Computed values

Q: What does HSE06@PBE give for zinc-blende aluminum antimonide(110) surface (t_film = 17.6 Å)?
A: The electron affinity (EA) is 3.88 eV.
Experimentally, it has an electron affinity of 3.6 eV (single crystal, (110) face, 300 K).

Q: What does hybrid DFT (HSE06) give for AlAgSSe(010) surface (Cc, #9) (t_film = 12.2 Å)?
A: The electron affinity (EA) is 3.72 eV.

Q: What does r2SCAN+D3(BJ)-ATM give for AlGa2As3(100) surface (Imm2, #44) (t_film = 6.0 Å)?
A: The electron affinity (EA) is 4.82 eV.

Q: What does DFT (LDA) give for PtK2H4(100) surface (I4/mmm, #139) (t_film = 11.4 Å)?
A: The electron affinity (EA) is 2.54 eV.

Q: What does DFT-PBE give for a neutral vacancy on the tellurium sublattice (site 4 of 6) in a sheet of BiScSb2Te6 (supercell of 20 atoms) (remark: doubtful)?
A: The electron affinity (EA) is 4.51 eV.

Q: What does HSE03 give for a freestanding sheet of SiSSe (P3m1, #156) (2-layer-thick film) (remark: doubtful)?
A: The electron affinity (EA) is 4.77 eV.

Task: estimate the PBE+D3 result for the (10-10) surface of MgZnO2 (R-3m) (5.3 Å film).
Answer: electron affinity (EA) 3.78 eV

Q: What does MS2 give for Sb4SeTe5(010) surface (C2/m, #12) (t_film = 8.5 Å)?
A: The electron affinity (EA) is 4.17 eV.

Q: What does r2SCAN+rVV10 give for a freestanding sheet of BiSbTe3 (R3m, #160) (3-layer-thick film) (remark: doubtful)?
A: The electron affinity (EA) is 4.49 eV.

Q: What does revTPSS give for orthorhombic cesium lead tribromide(010) surface (t_film = 9.1 Å)?
A: The electron affinity (EA) is 2.50 eV.

Task: estimate the HSE06@PBE result for a sheet of ZrSn2S6 (C2/m) (2 layers).
Answer: electron affinity (EA) 5.36 eV

Q: What does PBE+D3(BJ) give for a freestanding sheet of VTaO5 (P21/m, #11) (2-layer-thick film)?
A: The electron affinity (EA) is 6.75 eV.

Task: estimate the WC result for cubic silver(I) oxide(111) surface (t_film = 5.4 Å).
Answer: electron affinity (EA) 4.67 eV

Task: estimate the DFT-PBEsol result for AlGa2NAs2(100) surface (Imm2, #44) (t_film = 7.4 Å) (remark: doubtful: the k-points may have missed a band edge, or a crossing of bands).
Answer: electron affinity (EA) 4.71 eV

Q: What does DFT (LDA) give for a freestanding sheet of stannous oxide (Pmn21, #31) (layer number N = 1)?
A: The electron affinity (EA) is 3.19 eV.
When SnO (P4/nmm) is measured, the electron affinity is 3.8 eV (printed film about 4 nm thick, UPS).

Task: estimate the HSE06@PBE result for a freestanding sheet of Ga2SeS (P3m1, #156) (3-layer-thick film) (remark: doubtful).
Answer: electron affinity (EA) 4.08 eV

Task: estimate the revPBE result for diamond cubic silicon(111) surface (Fd-3m, #227) (slab thickness 9.4 Å, H-passivated).
Answer: electron affinity (EA) 3.62 eV

Task: estimate the DFT-PBE result for a (100) surface slab of germania (~11 Å thick).
Answer: electron affinity (EA) 6.28 eV

Q: What does DFT-PBEsol give for Al2YN3(110) surface (Cmc21, #36) (t_film = 15.0 Å)?
A: The electron affinity (EA) is 1.63 eV.

Q: What does LAK give for orthorhombic silver sulphate(001) surface (Fddd, #70) (t_film = 6.1 Å)?
A: The electron affinity (EA) is 4.74 eV.

Q: What does PBE+D3(BJ) give for the (10-10) surface of wurtzite GaP (P63mc) (6.7 Å film)?
A: The electron affinity (EA) is 3.77 eV.
As measured, GaP (cubic, F-43m) has an electron affinity of 3.8 eV.

Task: estimate the r2SCANh+D4 result for α-cadmium sulphate(100) surface (Pmn21, #31) (t_film = 16.3 Å).
Answer: electron affinity (EA) 3.97 eV

Task: estimate the SCAN result for wurtzite cadmium telluride(11-20) surface (P63mc, #186) (t_film = 6.9 Å).
Answer: electron affinity (EA) 3.60 eV
Experiment gives CdTe (zinc blende, F-43m) an electron affinity of 4.28 eV (300 K).

Q: What does HSE06@PBE give for the (11-20) surface of MgGeN2 (P3m1) (9.6 Å film)?
A: The electron affinity (EA) is 3.65 eV.